Relaxed structures from a DFT study of the etch step COF2(g) → COF (on 1 Si) + F (on 1 Si) (COF2 breaking its C-F bond) on bare Si(111), with adatoms and rest atoms (2×2)

They can include metastable forms and reference structures, such as a clean host or a free molecule. Learned potentials proposed many of the starting structures, and made any amorphous part.

A slab (CF2H12OSi75), relaxed in r2SCAN+rVV10 with the first 36 atoms held:
91
Lattice="13.3149 0 0 -6.6574 11.531 0 0 0 25" pbc="T T F"
H 2.221 0.004 6
H 8.894 0.004 6.002
H 5.542 1.939 6.002
H 12.199 1.91 6.002
H 2.236 3.848 6.002
H 8.879 3.847 6
H -1.115 5.782 6.002
H 5.541 5.754 6.002
H -4.421 7.691 6.002
H 2.221 7.691 6
H -1.116 9.598 6.002
H 5.543 9.626 6.002
Si 2.219 0 7.497
Si 8.877 0 7.497
Si -1.11 1.922 7.497
Si 5.548 1.922 7.497
Si 2.219 3.844 7.497
Si 8.877 3.844 7.497
Si -1.11 5.766 7.497
Si 5.548 5.766 7.497
Si -4.438 7.687 7.497
Si 2.219 7.687 7.497
Si -1.11 9.609 7.497
Si 5.548 9.609 7.497
Si 0 0 8.282
Si 6.657 0 8.282
Si 3.329 1.922 8.282
Si 9.986 1.922 8.282
Si 0 3.844 8.282
Si 6.657 3.844 8.282
Si -3.329 5.766 8.282
Si 3.329 5.766 8.282
Si 0 7.687 8.282
Si 6.657 7.687 8.282
Si -3.329 9.609 8.282
Si 3.329 9.609 8.282
Si 0.053 0.015 10.612
Si 3.292 1.885 10.611
Si 9.949 1.989 10.621
Si 6.736 3.855 10.633
Si 9.968 5.729 10.641
Si 3.292 5.833 10.622
Si 0.043 7.686 10.641
Si 3.282 9.548 10.633
Si -3.34 9.633 10.622
Si 6.682 -0.001 10.655
Si -0.005 3.856 10.673
Si 6.649 7.667 10.655
Si 11.082 0.004 11.062
Si 4.444 3.859 11.061
Si -2.213 7.68 11.246
Si 4.458 0.012 11.41
Si 7.75 9.6 11.41
Si 1.102 1.937 11.503
Si 7.761 1.914 11.518
Si -2.21 3.843 11.521
Si 1.108 5.759 11.522
Si 7.776 5.786 11.543
Si 4.451 7.69 11.518
Si 1.091 9.613 11.542
Si 4.466 3.869 13.331
Si 4.412 11.526 13.332
Si -2.163 7.599 13.528
Si 4.464 0.029 13.769
Si 7.736 9.604 13.77
Si 1.134 1.887 13.918
Si 7.862 2.059 13.925
Si 10.982 3.838 13.92
Si 1.177 5.863 13.921
Si 4.276 7.678 13.924
Si 7.841 5.652 13.964
Si 1.177 9.491 13.963
Si 5.526 2.055 14.439
Si 5.449 9.699 14.439
Si 8.981 0.004 14.459
Si 12.118 1.811 14.469
Si 2.366 3.867 14.468
Si 5.498 5.681 14.46
Si -1.115 5.78 14.509
Si -4.335 7.711 14.473
Si -1.176 9.536 14.472
Si -4.394 11.46 14.54
Si 8.905 3.844 15.041
Si 2.209 7.666 15.041
Si 4.452 3.84 15.745
Si 4.439 11.52 15.744
Si -2.786 8.677 16.066
C -4.2 11.127 16.465
O -3.544 9.988 16.806
F 3.108 0.655 17.057
F -5.44 11.098 17.06

A slab (CF2H12OSi75), relaxed in r2SCAN+rVV10 with the first 36 atoms held:
91
Lattice="13.3149 0 0 -6.6574 11.531 0 0 0 25" pbc="T T F"
H 2.221 0.004 6
H 8.894 0.004 6.002
H 5.542 1.939 6.002
H 12.199 1.91 6.002
H 2.236 3.848 6.002
H 8.879 3.847 6
H -1.115 5.782 6.002
H 5.541 5.754 6.002
H -4.421 7.691 6.002
H 2.221 7.691 6
H -1.116 9.598 6.002
H 5.543 9.626 6.002
Si 2.219 0 7.497
Si 8.877 0 7.497
Si -1.11 1.922 7.497
Si 5.548 1.922 7.497
Si 2.219 3.844 7.497
Si 8.877 3.844 7.497
Si -1.11 5.766 7.497
Si 5.548 5.766 7.497
Si -4.438 7.687 7.497
Si 2.219 7.687 7.497
Si -1.11 9.609 7.497
Si 5.548 9.609 7.497
Si 0 0 8.282
Si 6.657 0 8.282
Si 3.329 1.922 8.282
Si 9.986 1.922 8.282
Si 0 3.844 8.282
Si 6.657 3.844 8.282
Si -3.329 5.766 8.282
Si 3.329 5.766 8.282
Si 0 7.687 8.282
Si 6.657 7.687 8.282
Si -3.329 9.609 8.282
Si 3.329 9.609 8.282
Si 0.053 0.012 10.611
Si 3.294 1.883 10.61
Si 9.945 1.983 10.618
Si 6.74 3.86 10.636
Si 9.965 5.733 10.641
Si 3.3 5.833 10.618
Si 0.041 7.69 10.641
Si 3.276 9.547 10.636
Si -3.334 9.622 10.627
Si 6.68 0.001 10.657
Si -0.006 3.858 10.666
Si 6.648 7.67 10.657
Si 11.082 0 11.061
Si 4.447 3.857 11.061
Si -2.207 7.669 11.272
Si 4.457 0.009 11.413
Si 7.753 9.599 11.413
Si 1.1 1.941 11.488
Si 7.759 1.916 11.522
Si -2.216 3.838 11.502
Si 1.116 5.761 11.503
Si 4.45 7.693 11.522
Si 7.777 5.793 11.554
Si 1.084 9.616 11.554
Si 4.482 3.863 13.33
Si 4.408 11.508 13.331
Si -2.179 7.625 13.562
Si 4.458 0.028 13.771
Si 7.738 9.608 13.772
Si 1.127 1.899 13.896
Si 7.866 2.063 13.931
Si 10.966 3.804 13.895
Si 1.213 5.859 13.897
Si 4.27 7.676 13.931
Si 7.843 5.677 13.981
Si 1.154 9.502 13.981
Si 5.529 2.05 14.442
Si -1.086 5.729 14.399
Si 5.451 9.693 14.443
Si 8.98 0.004 14.464
Si 12.118 1.797 14.46
Si 2.377 3.859 14.459
Si 5.497 5.682 14.464
Si -4.331 7.738 14.531
Si -1.203 9.547 14.532
Si -4.407 11.482 14.525
Si 8.905 3.856 15.044
Si 2.198 7.671 15.045
Si 4.452 3.839 15.743
Si 4.44 11.52 15.743
Si -2.85 8.783 16.178
C -4.257 11.228 16.46
O -3.619 10.106 16.879
F 3.041 0.78 17.02
F -5.513 11.233 17.027

A slab (CF2H12OSi75), relaxed in r2SCAN+rVV10 with the first 36 atoms held:
91
Lattice="13.3149 0 0 -6.6574 11.531 0 0 0 25" pbc="T T F"
H 2.221 0.004 6
H 8.894 0.004 6.002
H 5.542 1.939 6.002
H 12.199 1.91 6.002
H 2.236 3.848 6.002
H 8.879 3.847 6
H -1.115 5.782 6.002
H 5.541 5.754 6.002
H -4.421 7.691 6.002
H 2.221 7.691 6
H -1.116 9.598 6.002
H 5.543 9.626 6.002
Si 2.219 0 7.497
Si 8.877 0 7.497
Si -1.11 1.922 7.497
Si 5.548 1.922 7.497
Si 2.219 3.844 7.497
Si 8.877 3.844 7.497
Si -1.11 5.766 7.497
Si 5.548 5.766 7.497
Si -4.438 7.687 7.497
Si 2.219 7.687 7.497
Si -1.11 9.609 7.497
Si 5.548 9.609 7.497
Si 0 0 8.282
Si 6.657 0 8.282
Si 3.329 1.922 8.282
Si 9.986 1.922 8.282
Si 0 3.844 8.282
Si 6.657 3.844 8.282
Si -3.329 5.766 8.282
Si 3.329 5.766 8.282
Si 0 7.687 8.282
Si 6.657 7.687 8.282
Si -3.329 9.609 8.282
Si 3.329 9.609 8.282
Si 0.071 0.002 10.626
Si 3.294 1.862 10.625
Si 9.951 1.985 10.626
Si 6.729 3.845 10.625
Si 9.952 5.706 10.626
Si 3.295 5.827 10.626
Si 0.072 7.689 10.625
Si 3.294 9.549 10.625
Si -3.363 9.673 10.626
Si 6.659 0.002 10.667
Si 0.001 3.845 10.667
Si 6.659 7.689 10.667
Si 11.095 0.001 11.064
Si 4.44 3.844 11.064
Si -2.218 7.689 11.063
Si 4.455 0.002 11.516
Si 1.103 1.937 11.517
Si 7.76 1.911 11.518
Si -2.202 3.845 11.517
Si 1.103 5.754 11.517
Si 7.76 5.78 11.517
Si 4.455 7.688 11.516
Si 1.103 9.624 11.515
Si 7.76 9.598 11.517
Si 11.101 0.006 13.332
Si 4.438 3.852 13.331
Si -2.217 7.692 13.331
Si 4.3 0.007 13.919
Si 1.185 1.802 13.922
Si 7.837 2.047 13.921
Si 10.954 3.848 13.92
Si 7.84 5.644 13.92
Si 1.182 5.892 13.921
Si 4.298 7.692 13.92
Si 1.183 9.49 13.918
Si -5.474 9.736 13.921
Si 8.984 0.004 14.443
Si 12.154 1.833 14.446
Si 5.495 2.02 14.446
Si 2.33 3.848 14.448
Si 5.495 5.676 14.447
Si -1.163 5.863 14.446
Si -4.329 7.689 14.445
Si -1.161 9.522 14.44
Si 5.496 9.707 14.446
Si 2.224 0.003 15.031
Si 8.877 3.845 15.031
Si 2.221 7.692 15.029
Si 11.093 0.003 15.728
Si 4.445 3.842 15.728
Si -2.217 7.694 15.726
O 6.669 0.072 16.916
F 0.417 9.655 17.895
C 0.144 10.938 17.876
F 0.045 11.352 19.118

A slab (CF2H12OSi75), relaxed in r2SCAN+rVV10 with the first 36 atoms held:
91
Lattice="13.3149 0 0 -6.6574 11.531 0 0 0 25" pbc="T T F"
H 2.221 0.004 6
H 8.894 0.004 6.002
H 5.542 1.939 6.002
H 12.199 1.91 6.002
H 2.236 3.848 6.002
H 8.879 3.847 6
H -1.115 5.782 6.002
H 5.541 5.754 6.002
H -4.421 7.691 6.002
H 2.221 7.691 6
H -1.116 9.598 6.002
H 5.543 9.626 6.002
Si 2.219 0 7.497
Si 8.877 0 7.497
Si -1.11 1.922 7.497
Si 5.548 1.922 7.497
Si 2.219 3.844 7.497
Si 8.877 3.844 7.497
Si -1.11 5.766 7.497
Si 5.548 5.766 7.497
Si -4.438 7.687 7.497
Si 2.219 7.687 7.497
Si -1.11 9.609 7.497
Si 5.548 9.609 7.497
Si 0 0 8.282
Si 6.657 0 8.282
Si 3.329 1.922 8.282
Si 9.986 1.922 8.282
Si 0 3.844 8.282
Si 6.657 3.844 8.282
Si -3.329 5.766 8.282
Si 3.329 5.766 8.282
Si 0 7.687 8.282
Si 6.657 7.687 8.282
Si -3.329 9.609 8.282
Si 3.329 9.609 8.282
Si 0.071 0.002 10.626
Si 3.294 1.861 10.626
Si 9.953 1.985 10.627
Si 6.729 3.846 10.626
Si 9.952 5.705 10.625
Si 3.295 5.827 10.626
Si 0.069 7.689 10.625
Si 3.294 9.55 10.625
Si -3.363 9.672 10.625
Si 6.658 0.004 10.665
Si 0.001 3.845 10.666
Si 6.661 7.689 10.666
Si 11.096 0.001 11.066
Si 4.439 3.844 11.068
Si -2.221 7.688 11.067
Si 4.455 0.001 11.518
Si 1.102 1.937 11.518
Si 7.761 1.91 11.517
Si -2.202 3.846 11.519
Si 1.102 5.754 11.514
Si 7.761 5.781 11.517
Si 4.456 7.689 11.512
Si 1.101 9.625 11.51
Si 7.761 9.598 11.517
Si 11.102 0.009 13.334
Si 4.444 3.848 13.336
Si -2.215 7.693 13.331
Si 4.3 0.003 13.921
Si 1.185 1.801 13.922
Si 7.841 2.049 13.922
Si 10.957 3.85 13.923
Si 7.844 5.646 13.921
Si 1.178 5.885 13.917
Si 4.309 7.693 13.914
Si 1.18 9.495 13.909
Si -5.472 9.735 13.921
Si 8.987 0.003 14.447
Si 5.5 5.676 14.448
Si -4.325 7.691 14.449
Si -1.161 9.517 14.449
Si 5.499 9.709 14.448
Si 12.155 1.834 14.45
Si 5.497 2.017 14.451
Si 2.33 3.845 14.45
Si -1.163 5.867 14.456
Si 2.224 0.002 15.031
Si 8.88 3.847 15.032
Si 2.225 7.69 14.998
Si 11.096 0.001 15.732
Si 4.44 3.849 15.734
Si -2.208 7.694 15.734
F 0.954 9.849 17.508
C 1.027 8.639 18.03
O 0.148 7.862 18.086
F 2.228 8.491 18.538
